Calculated properties

With r²SCAN, we obtain for a (110)-oriented V3Ni2 surface [I4/mmm, #139] (thickness t = 5.3 Å) a surface energy of 2.88 J/m2.
Calculations on the (010) surface of SrCuMnTe3 [P21/m] (4.1 Å film) with HSE06 (remark: doubtful: it includes the strain energy of another functional's geometry) yield a surface energy of 0.21 J/m2.
Calculations on a (100)-oriented SrMg2InSn surface [I4mm, #107] (thickness t = 7.0 Å) with BEEF-vdW (remark: doubtful: it includes the strain energy of another functional's geometry) yield a surface energy of 0.79 J/m2.
Calculations on a (11-20)-oriented Hf2Ta2CN3 surface [P-3m1, #164] (thickness t = 7.7 Å) with r²SCAN+D3(BJ) yield a surface energy of 3.31 J/m2.
With r²SCAN, we obtain for a (110)-oriented La4YIn5 surface [P4/mmm, #123] (thickness t = 8.1 Å) (remark: doubtful: the cell's symmetry or starting geometry may have kept it from a lower structure) a surface energy of 0.89 J/m2.
With MACE-MPA-0 (machine-learned potential), we obtain for a (110)-oriented Hf5Ru4Ni surface [P4/mmm, #123] (thickness t = 9.0 Å) a surface energy of 1.90 J/m2.
Calculations on a (100)-oriented BaIrGe surface [P4/nmm, #129] (thickness t = 8.4 Å) with r²SCAN+SOC (remark: doubtful: it includes the strain energy of another functional's geometry) yield a surface energy of 0.78 J/m2.
With r²SCAN+rVV10+SOC, we obtain for a (010)-oriented Pb3SnSe2Te2 surface [Cm, #8] (thickness t = 6.6 Å) (remark: doubtful: it includes the strain energy of another functional's geometry) a surface energy of 0.49 J/m2.
Calculations on the (100) surface of FePd6Zn5 [C2/m] (6.5 Å film) with optB88-vdW (remark: doubtful: it includes the strain energy of another functional's geometry) yield a surface energy of 1.48 J/m2.
With PET-OMat-S+D3(BJ) (machine-learned potential), we obtain for a (010)-oriented Rb2CuTaSe4 surface [Fddd, #70] (thickness t = 6.9 Å) a surface energy of 0.33 J/m2.
Calculations on a (110)-oriented Ti4Ta4W3 surface [C2/m, #12] (thickness t = 4.5 Å) with r²SCAN yield a surface energy of 2.65 J/m2.
With Tersoff (force field), we obtain for the (11-20) surface plane of zinc monoxide (ZnO) [R3m, #160] (thickness t = 6.4 Å) a surface energy of 0.64 J/m2.
With r²SCAN, we obtain for a (110)-oriented ZnIn8 surface [I4/mmm, #139] (thickness t = 14.0 Å) (remark: doubtful: it includes the strain energy of another functional's geometry) a surface energy of 0.29 J/m2.
With MACE-MPA-0 (machine-learned potential), we obtain for a (100)-oriented ScCoC2 surface [P4/nmm, #129] (thickness t = 15.0 Å) a surface energy of 2.03 J/m2.
Calculations on the (100) surface of Ba4LaO5 [I4] (4.3 Å film) with r²SCAN yield a surface energy of 0.59 J/m2.
Calculations on a (100)-oriented LaAu2In2 surface [I4/mmm, #139] (thickness t = 4.4 Å) with MACE-MPA-0 (machine-learned potential) yield a surface energy of 0.73 J/m2.